DFT results

Formula, Space group, Functional, Result
ThPt2Cu, R-3m, r2SCAN, cell volume per atom 18 Å3/atom
AgBiSnSe3, C2/m, r2SCAN+rVV10, ΔE_f -0.4 eV per atom
LuThRh, Pnma, r2SCAN, calculated bandgap 0.0 eV
HfMoI7, C2, "a learned potential, on a structure that the potential relaxed and DFT didn't", "volume of the MLFF-optimized structure without DFT optimization 41.53 Å3/atom; formation energy from a machine-learning potential on its own relaxed structure without DFT relaxation -0.680 eV per atom; MLP-predicted formation energy with respect to competing phases for a structure relaxed by the MLP only, without DFT 50 meV/atom"